First-principles data

Sc₂S₂Se in I4̄m2, (100) slab, 5.7 Å film by PBEsol -> IP 5.3 eV
GaAlN₂ (gallium aluminum nitride) in R3m, (112̄0) slab, 7.8 Å film by r2SCAN -> IP 5.8 eV
SnSb₂Te₄ in R3̄m, 2D sheet, 2 layers by HSE06 -> IP 5.0 eV
tetragonal hafnium dioxide, (100) slab, 12.4 Å film by PBEsol -> IP 5.4 eV
Sn₂S₃Se in Imm2, (110) slab, 15.7 Å film by LAK -> IP 6.1 eV
NbP in I41md, (110) surface, 8.2 Å film by r2SCAN -> IP 4.0 eV
Mg2Ge, (111) film, about 11 Å thick, with Be for the outermost Mg by PBE -> IP 4.9 eV
stannic oxide in Pbca, (010) slab, 14.5 Å film by PBEsol -> IP 8.1 eV [experiment: SnO2 (P42/mnm): ionisation energy = 7.9 eV]
Al₂Ga₃P₅ (aluminum gallium phosphide) in I4̄m2, (100) slab, 7.8 Å film by PBEsol -> IP 5.5 eV
Sn₃Ge₂Si in P3m1, (112̄0) slab, 8.6 Å film, hydrogen-capped by PBE -> IP 4.6 eV
Ge2Sb2Se5 in P-3m1, sheet, 2 layers by HSE06@PBE -> IP 5.1 eV
CsCNS in Pnma, (100) surface, 7.9 Å film by HSE06@PBE -> IP 6.2 eV
W₂SSe₃ in P2/m, 2D sheet, 1 layer by PBE (remark: doubtful) -> IP 5.4 eV
InGaSb₂ (indium gallium antimonide) in P3m1, (112̄0) slab, 8.9 Å film by PBEsol -> IP 4.8 eV
BiInSe₃ (bismuth indium selenide), neutral Se vacancy defect (next to 3 Bi and 3 In) in a sheet, 35-atom cell by PBEsol (remark: doubtful) -> IP 5.2 eV
gallium(II) telluride, neutral Te vacancy defect in a sheet, 36-atom cell by PBEsol (remark: doubtful) -> IP 5.2 eV